First-principles data

a-InGaZnO₄ (low density, 5.53 g/cc), O atom (bonded to 3 Ga; 3.29 Å from the defect) at an O vacancy holding one H (charge +1; as H on metal; the missing O was bonded to 1 Ga and 2 Zn; nearest metals Zn at 2.1 Å, Ga at 2.2 Å, Zn at 2.5 Å, Zn at 3.3 Å and Ga at 3.8 Å)
functional: r²SCAN
remark: not checked against measurements; a learned potential made the glass; includes a lasting rearrangement of the glass; without the cell's charged background, about 0.2 eV higher per unit of positive charge; with the core hole its sign may differ
initial-state O 1s binding-energy shift (relative to its element's mean in the defect-free film): -0.18 eV
initial-state O 1s binding-energy shift (relative to the same atom without the defect): -0.03 eV